Calculated properties

[RPBE//rev-vdW-DF2] the reaction Rh(CH3C(O)CHC(CH2)O)(acac)* → Rh(acac)* + CH3C(O)CHC(CH2)O* on Si-terminated MnP-type RhSi(011) (axes b < a < c), acac: acetylacetonate (remark: this method puts whole depositions too far uphill): reaction energy (each species adsorbed separately) = -1.05 eV